Computed values

Crystal & Case & Theory & Remark & Result \\
\hline
isolated neutral B–Os atom pair & lowest state found, E(AB) − E(A) − E(B) & scalar-relativistic CCSD(T) & not checked against measurements & E$_{int}$ at R = 0.5 Å 589.3 eV; E$_{int}$ at R = 0.6 Å 329.0 eV \\
surface site with coordination number 5 on α-AlF$_{3}$(01$\bar{1}$2) & reaction AlH2* + F* → Al vacancy + AlH2F(g) at a top Al atom (originally bonded to 5 F), cell area 1.92 nm² & rev-vdW-DF2//r²SCAN+rVV10 & not checked against measurements & etch product desorption energy 3.76 eV \\
SCl⁺ + Cl + 2e⁻ channel in electron ionization of gaseous SCl$_{2}$ & - & PBE0-D3(BJ)//ωB97X-D3(BJ) & not checked against measurements & minimum energy thermochemically required for the reaction at 0 K 12.13 eV \\
amorphous In-Ga-O with In:Ga = 1:2 & O atom (bonded to 3 Ga; to 1 In and 2 Ga without the defect; 2.08 Å from the defect) at an O vacancy (charge +2; the missing O was bonded to 4 Ga; nearest metals Ga at 2.1 Å, Ga at 2.1 Å, Ga at 2.1 Å, Ga at 2.2 Å and Ga at 3.3 Å) & HSE06 on r²SCAN geometries & such values missed their lab check; a learned potential made the glass & C_Q (e²qQ/h) of ¹⁷O 4.50 MHz \\